Simulation summary

## reaction Ir(MeCp)(cod)* → Ir(MeCp)* + cod* on Ir(211) precovered with 7.7 O per nm², 1.82 nm² cell, cod: 1,5-cyclooctadiene
optB88-vdW//rev-vdW-DF2 results
remark: the same calculation in rev-vdW-DF2 missed its lab check on clean surfaces' barriers; an adsorbed state may be short-lived; DFT didn't follow the whole path
forward barrier E_a,fwd, referenced to the adsorbed reactant: 1.04 eV

## *AlClF2 → *AlClF + *F on the Al/Ru-terminated RuAl(110) facet
r²SCAN+rVV10//rev-vdW-DF2 results
remark: the same calculation in rev-vdW-DF2 missed its lab check; the slab's lower magnetic state isn't used; the top lies below the separated reactants or products
forward barrier E_a,fwd, referenced to the adsorbed reactant: 0.49 eV
E_TS − E(gas-phase reactant): -1.78 eV

## CH3OH* → CH2OH* + H* step on an Ru(10-15) slab with 1.2 chd per nm² already adsorbed, 1.69 nm² cell, chd: 1,3-cyclohexadiene
optB88-vdW//rev-vdW-DF2 results
remark: the same calculation in rev-vdW-DF2 missed its lab check on clean surfaces' barriers
forward barrier E_a,fwd, referenced to the adsorbed reactant: 0.67 eV
activation energy of the reverse reaction from the separately adsorbed products: 0.90 eV

## reaction AlI3* → AlI2* + I* on Al-terminated γ-TiAl(110) precovered with 3.7 CH3CH(CH3)O per nm², 1.37 nm² cell
optB88-vdW//rev-vdW-DF2 results
remark: the same calculation in rev-vdW-DF2 missed its lab check on clean surfaces' barriers; the surface itself rearranges; the layer rearranges into a higher form than its reference, and a lower one may exist; it may split as it lands; the saddle has no imaginary mode on a rigid slab; the search may have missed a lower arrangement of the layer; the barrier may be too low, as DFT didn't follow the whole path; an earlier saddle may be higher
forward barrier E_a,fwd, referenced to the adsorbed reactant: 0.27 eV

## reaction Rh(EtCp)(chd)* → Rh(cyclo[CH2CHCHCHCHCH])(EtCp)* + H* on Rh(111) precovered with 10.2 H per nm², 1.57 nm² cell, chd: 1,3-cyclohexadiene
rev-vdW-DF2 results
remark: this method missed its lab check on clean surfaces' barriers
forward barrier E_a,fwd, referenced to the adsorbed reactant: 0.70 eV
ΔE_a,app (covered − clean), with gas-phase reference states: 0.16 eV

## RhCl3(ads) → RhCl2(ads) + Cl(ads) on Si-terminated RhSi(011), MnP structure with axes b < a < c, at an Rh precoverage of 20.2 nm⁻², 1.58 nm² cell
rev-vdW-DF2 results
remark: this method missed its lab check on clean surfaces' barriers; an adsorbed state may be short-lived; it may split as it lands; the saddle is mainly another motion than the bond's breaking
forward barrier E_a,fwd, referenced to the adsorbed reactant: 0.21 eV

## reaction H2* → 2 H* on Al-terminated Al3Ti(110) precovered with 3.6 N(CH3)2 per nm², 1.4 nm² cell
RPBE//rev-vdW-DF2 results
remark: DFT didn't follow the whole path
forward barrier E_a,fwd, referenced to the adsorbed reactant: 0.67 eV
activation energy of the reverse reaction from the separately adsorbed products: 1.10 eV
E_TS − E(gas-phase reactant): 0.68 eV

## elementary step Al(CH3CH(CH2)CH3)I* → AlI* + CH3CH(CH2)CH3* on Al-terminated D0_23 ZrAl3(110)
RPBE//rev-vdW-DF2 results
forward barrier E_a,fwd, referenced to the adsorbed reactant: 0.52 eV

## CH3N(C)CH(O)CHN(C)CH3(a) → CH3N(C)CHCHO(a) + CH3NC(a) on the cobalt (0001) surface
r²SCAN+rVV10//rev-vdW-DF2 results
remark: the same calculation in rev-vdW-DF2 missed its lab check
forward barrier E_a,fwd, referenced to the adsorbed reactant: 0.15 eV

## reaction Ti(N(CH3)2)3(Cp)* → Ti(N(CH3)2)3* + (Cp)* on Si-terminated C54-TiSi2(111) precovered with 13.2 H per nm², 1.82 nm² cell
r²SCAN+rVV10//rev-vdW-DF2 results
remark: the same calculation in rev-vdW-DF2 missed its lab check on clean surfaces' barriers; the surface itself rearranges; the layer rearranges into a lower form than its reference; counts from the reactant's rearranged layer; the top may be too high, as its layer is in a higher form than the reactant's; the search may have missed a lower arrangement of the layer; may include a further rebuilding of the surface
forward barrier E_a,fwd, referenced to the adsorbed reactant: 1.47 eV

## elementary step CH3N(CH2)CH2* + * → CH3N(CH)CH2* + H* on Ni2Al3(10-11) with Al termination
optB88-vdW//rev-vdW-DF2 results
remark: the same calculation in rev-vdW-DF2 missed its lab check
forward barrier E_a,fwd, referenced to the adsorbed reactant: 1.26 eV

## reaction Co(tmeda)Cl2* → Co(CH3N(CH2)CH2CH2N(CH3)CH3)Cl2* + H* on Si-terminated CoSi2(111) precovered with 6.1 I per nm², 1.49 nm² cell, tmeda: tetramethylethylenediamine
rev-vdW-DF2 results
remark: this method missed its lab check on clean surfaces' barriers; an adsorbed state may be short-lived; the layer rearranges into a higher form than its reference, and a lower one may exist; the search may have missed a lower arrangement of the layer; the barrier may be too low, as DFT didn't follow the whole path
forward barrier E_a,fwd, referenced to the adsorbed reactant: 0.91 eV